According to optB88-vdW//rev-vdW-DF2, the reaction AlH(CH3)2* → Al(CH3)2* + H* on Al/Co-terminated CoAl(110) precovered with 6.6 CH3 per nm² (0.91 nm² cell) (remark: the same calculation in rev-vdW-DF2 missed its lab check on clean surfaces' barriers; the layer rearranges into a higher form than its reference, and a lower one may exist) has an activation barrier from the adsorbed reactant of 0.12 eV.
According to r2SCAN+rVV10//rev-vdW-DF2, the reaction NH3* → NH2* + H* on Rh(211) precovered with 1.7 acac per nm² (1.78 nm² cell, acac: acetylacetonate) (remark: the same calculation in rev-vdW-DF2 missed its lab check on clean surfaces' barriers; the slab's lower magnetic state isn't used) has an activation barrier from the adsorbed reactant of 1.12 eV and a reverse activation barrier from the separately adsorbed products of 1.32 eV.
At the rev-vdW-DF2 level, the dissociation step *CF<sub>3</sub>C(O)CO → *CF<sub>3</sub>CO + *CO on the (100) facet of Ir (remark: this method missed its lab check) shows an activation barrier from the adsorbed reactant of 0.14 eV.
At the RPBE//rev-vdW-DF2 level, the reaction Al(N(CH3)2)2I* → Al(N(CH3)2)2* + I* on Al/Cu-terminated θ-CuAl2(101) shows an activation barrier from the adsorbed reactant of 0.45 eV and an energy of the transition state relative to the gas-phase reactant of -0.44 eV.
According to rev-vdW-DF2, the reaction SiCl4* → SiCl3* + Cl* on Si-terminated Mo3Si(110) precovered with 5.9 I per nm² (1.35 nm² cell) (remark: this method missed its lab check on clean surfaces' barriers; the layer rearranges into a higher form than its reference, and a lower one may exist; DFT didn't follow the whole path) has an activation barrier from the adsorbed reactant of 2.60 eV and an energy of the transition state relative to the gas-phase reactant of 2.29 eV.
According to RPBE//rev-vdW-DF2, CH<sub>3</sub>CH* → CH<sub>3</sub>C* + H* on the Al-terminated D0₂₃ ZrAl<sub>3</sub>(110) surface has an activation barrier from the adsorbed reactant of 1.33 eV.
According to optB88-vdW//rev-vdW-DF2, the reaction CHCNH2* → CHCNH* + H* on Al/Cu-terminated η2-CuAl(001) (axes b < c < a) (remark: the same calculation in rev-vdW-DF2 missed its lab check) has an activation barrier from the adsorbed reactant of 1.49 eV and an energy of the transition state relative to the gas-phase reactant of -1.24 eV.
According to optB88-vdW//rev-vdW-DF2, the reaction Ni(EtCp)2* → Ni(EtCp)* + (EtCp)* on Ni/Si-terminated NiSi(111) precovered with 2.6 N(CH3)2 per nm² (slab area 1.54 × 10⁻¹⁴ cm² per cell) (remark: the same calculation in rev-vdW-DF2 missed its lab check on clean surfaces' barriers; a lower path may have been missed; only an estimate, as no saddle converged) has an activation barrier from the adsorbed reactant of 1.40 eV.
According to rev-vdW-DF2, Cl loss from SiH<sub>2</sub>Cl<sub>2</sub>* to give SiH<sub>2</sub>Cl* and Cl* on the Si-terminated (10-12) facet of NbSi<sub>2</sub> already carrying 16.3 F adatoms per nm² (slab area 1.53 × 10⁻¹⁴ cm² per cell) (remark: this method missed its lab check on clean surfaces' barriers; the surface itself rearranges; the layer rearranges into a lower form than its reference; it may split as it lands; the layer has a lower arrangement that the search missed; the barrier may be far too high, as the path may not begin at the reactant's lowest pose; counts from the reactant's rearranged layer; the top may be too high, as its layer is in a higher form than the reactant's; may include a further rebuilding of the surface) has an activation barrier from the adsorbed reactant of 5.45 eV.
At the optB88-vdW//rev-vdW-DF2 level, the reaction HI* → H* + I* on Ru/Si-terminated CsCl-type RuSi(110) precovered with 5.1 I per nm² (0.97 nm² cell) (remark: the same calculation in rev-vdW-DF2 missed its lab check on clean surfaces' barriers) shows an activation barrier from the adsorbed reactant of 0.26 eV.
According to rev-vdW-DF2, the elementary step CH<sub>3</sub>C(CH)O* + * → CH<sub>3</sub>C(C)O* + H* on Pt(111) (remark: this method missed its lab check) has an activation barrier from the adsorbed reactant of 0.76 eV.
According to RPBE//rev-vdW-DF2, the reaction cyclo[CCCCHCHCH]* → CCHCHCHCC* on Si-terminated tetragonal WSi2(112) precovered with 14.5 Si per nm² (slab area 1.24 × 10⁻¹⁴ cm² per cell) (remark: the surface itself rearranges; the layer rearranges into a lower form than its reference; the search may have missed a lower arrangement of the layer) has an activation barrier from the adsorbed reactant of 2.30 eV.
At the RPBE//rev-vdW-DF2 level, the surface dissociation step CHNC(CH<sub>3</sub>)NCH* + * → CHNC(CH<sub>3</sub>)NC* + H* on Al/Ru-terminated RuAl(110) shows an activation barrier from the adsorbed reactant of 0.16 eV.
At the r2SCAN+rVV10//rev-vdW-DF2 level, CH<sub>3</sub>NH<sub>2</sub>(ads) → CH<sub>3</sub>NH(ads) + H(ads) on tetragonal MoSi<sub>2</sub>(110) (Mo/Si termination) (remark: the same calculation in rev-vdW-DF2 missed its lab check) shows an activation barrier from the adsorbed reactant of 1.55 eV and an energy of the transition state relative to the gas-phase reactant of 0.13 eV.
At the r2SCAN+rVV10//rev-vdW-DF2 level, the SiBr<sub>2</sub>CH<sub>3</sub>* → SiBrCH<sub>3</sub>* + Br* elementary reaction on Si-terminated ZrSi<sub>2</sub> ((021) facet, axes c < a < b) (remark: the same calculation in rev-vdW-DF2 missed its lab check; the saddle has no imaginary mode on a rigid slab; further bonds break past the saddle) shows an activation barrier from the adsorbed reactant of 0.44 eV.
According to r2SCAN+rVV10//rev-vdW-DF2, the reaction CoCl2* → CoCl* + Cl* on Co/Si-terminated CoSi(100) precovered with 20.5 Co per nm² (1.17 nm² cell) (remark: the same calculation in rev-vdW-DF2 missed its lab check on clean surfaces' barriers; the energy of spin polarization is rev-vdW-DF2's; it may split as it lands; the slab's lower magnetic state isn't used; may be off by tenths of an eV, from the treatment of spin; the top lies below the separated reactants or products) has an activation barrier from the adsorbed reactant of 0.05 eV.
At the RPBE//rev-vdW-DF2 level, HCHO* → HCO* + H* on Ru(0001) precovered with 9.8 CO/nm² (slab area 1.02 × 10⁻¹⁴ cm² per cell) shows an activation barrier from the adsorbed reactant of 0.57 eV, a reverse activation barrier from the separately adsorbed products of 0.72 eV and an energy of the transition state less that on the clean surface, both relative to the gas of 0.92 eV.
According to rev-vdW-DF2, the reaction Mo(PhEt)2* → Mo(cyclo[C(CHCH3)CHCHCHCHCH])(PhEt)* + H* on Mo(321) precovered with 9.0 NH per nm² (1.67 nm² cell, PhEt: ethylbenzene) (remark: this method missed its lab check on clean surfaces' barriers; the layer rearranges into a higher form than its reference, and a lower one may exist; the search may have missed a lower arrangement of the layer) has an activation barrier from the adsorbed reactant of 1.39 eV and an energy of the transition state relative to the gas-phase reactant of 0.70 eV.
At the r2SCAN+rVV10//rev-vdW-DF2 level, SiH<sub>3</sub>N(CH<sub>3</sub>)<sub>2</sub>* → SiH<sub>2</sub>N(CH<sub>3</sub>)<sub>2</sub>* + H* on the Si-terminated CoSi<sub>2</sub>(111) surface with 1.8 PF<sub>3</sub>/nm² preadsorbed (slab area 1.12 × 10⁻¹⁴ cm² per cell) (remark: the same calculation in rev-vdW-DF2 missed its lab check on clean surfaces' barriers) shows an activation barrier from the adsorbed reactant of 0.36 eV.
At the RPBE//rev-vdW-DF2 level, the reaction SiH3N(CH3)2* → N(CH3)2* + SiH3* on Si-terminated MnP-type RhSi(011) (axes b < a < c) precovered with 3.8 N(CH3)2 per nm² (slab area 1.58 × 10⁻¹⁴ cm² per cell) (remark: an adsorbed state may be short-lived; it may split as it lands; the layer rearranges into a higher form than its reference, and a lower one may exist; only an estimate, as no saddle converged; the reactant is unbound in this method, so this means little) shows an activation barrier from the adsorbed reactant of 1.39 eV.
According to RPBE//rev-vdW-DF2, the reaction Mo(NH2)(PF3)3* → Mo(NH2)(PF3)2* + PF3* on Mo/N-terminated β-Mo2N(001) (remark: further bonds break past the saddle) has an activation barrier from the adsorbed reactant of 1.35 eV.
According to rev-vdW-DF2, Hf(NH<sub>2</sub>)Br* dissociation into HfBr* and NH<sub>2</sub>* on the Hf/N-terminated HfN(100) surface (remark: this method missed its lab check) has an activation barrier from the adsorbed reactant of 1.56 eV.
At the rev-vdW-DF2 level, the reaction NiCp(NO)* → Ni(Cp)* + NO* on Ni-terminated δ-Ni2Si(100) (axes b < a < c) precovered with 13.4 Si per nm² (slab area 1.05 × 10⁻¹⁴ cm² per cell) (remark: this method missed its lab check on clean surfaces' barriers; an adsorbed state may be short-lived) shows an activation barrier from the adsorbed reactant of 0.64 eV.
According to rev-vdW-DF2, the surface reaction SiBr<sub>3</sub>N(CH<sub>3</sub>)<sub>2</sub>_ads → N(CH<sub>3</sub>)<sub>2</sub>_ads + SiBr<sub>3</sub>_ads on Mo<sub>5</sub>Si<sub>3</sub>(110), Si termination (remark: this method missed its lab check; only an estimate, as no saddle converged; further bonds break past the saddle; the top lies below the separated reactants or products) has an activation barrier from the adsorbed reactant of -0.09 eV and an energy of the transition state relative to the gas-phase reactant of -0.76 eV.